Computed values

formula & space group & system & theory & remark & result \\
\hline
adsorbate-free Mo(110) & - & C atom (in C3H9Si; bonded to 3 H and Si) of the adsorbed product of the step SiHMe3 → SiMe3* + H*, adsorbed at a surface density of 0.89 × 10¹⁴ per cm² & RPBE ΔSCF on r²SCAN+rVV10 geometries & not checked against measurements; the product may have lower forms & core-level C 1s binding-energy shift (relative to C bonded to 3 H and Si in gaseous SiHMe3, after adding the adsorbate-free surface's work function) -1.59 eV \\
a-Ga₂O₃ & - & Ga atom (with a share of the trapped electrons; neighbours O at 1.85, 1.92 and 1.97 Å; nearest metal Ga at 2.41 Å; 2.47 Å from the defect) at interstitial H (charge -1; as a hydroxyl; nearest metals Ga at 2.4 Å, Ga at 2.5 Å, Ga at 2.5 Å, Ga at 2.6 Å and Ga at 2.9 Å) & r2SCAN & not checked against measurements; a learned potential made the glass; metals trap two of the electrons, and in HSE06 such forms are almost never as stable as charge +1; without the cell's charged background, about 0.2 eV higher per unit of positive charge; with the core hole its sign may differ & initial-state Ga 1s binding-energy shift (relative to its element's mean in the defect-free film) 0.10 eV; initial-state Ga 1s binding-energy shift (relative to the same atom without the defect) 0.18 eV \\
amorphous 4:1:1 indium-gallium-zinc oxide & - & 11 O atoms (those within 4 Å of the defect) at an O vacancy (charge 0; the missing O was bonded to 2 In, 1 Ga and 1 Zn; nearest metals Ga at 1.3 Å, In at 2.0 Å, In at 2.4 Å, Zn at 2.5 Å and In at 3.5 Å) & r2SCAN & not checked against measurements; a learned potential made the glass & mean initial-state O 1s binding-energy shift (relative to the same atoms without the defect) 0.09 eV \\
monoclinic ZrO₂ & P2₁/c & silicon incorporated on the zirconium sublattice (Si_Zr), total spin moment of 0 μB in the 0 charge state and 1 μB in the -1 charge state, with a metastable structure in the 0 charge state & r2SCAN & the host also self-traps holes; such values missed their lab check & emission width at 0 K (hole capture at charge -1) 0.42 eV \\